DFT results

TiN in No. 194, from an initial WZ structure; GFN1-xTB (tight binding) (remark: doubtful: it relaxed to a cell whose proportions differ from the given one's by over 8%); ΔE relative to the B1 phase: 165.3 meV/atom
B2 SrO; r²SCAN; ΔE relative to the B1 phase: 380.7 meV/atom
CaO in No. 216; PBEsol; ΔE relative to the B1 phase: 224.8 meV/atom
MgO in No. 166; PET-MAD-S 1.6 (machine-learned potential); ΔE relative to the B1 phase: 64.86 meV/atom
RbI in No. 194; LDA; ΔE relative to the B1 phase: 20.04 meV/atom